First-principles data

rhenium at the Σ13 (431)[1̄11] symmetric tilt boundary of body-centered cubic Mo (1 solute atom per 1.01 nm²) was studied in r2SCAN (remark: not checked against measurements), where its FS segregation energy with the solute staying at the site exposed by cleavage, substitutional site in bulk Mo as zero (negative = bound) equals 0.04 eV. Within r2SCAN, Cl at the coincidence boundary between Mo (110) and TiN (001) (solute coverage 1 atom per 0.84 nm², 12:10 coincidence cell, 26.2° rotation, TiN strained -1.9% and -4.1%) (remark: not checked against measurements; an idealized interface, with no sites tried inside the TiN; the fracture surfaces are metastable) is found to have a ΔE_seg^s, bulk Mo substitutional site → Mo fracture surface (negative if segregation is favored) of -6.70 eV.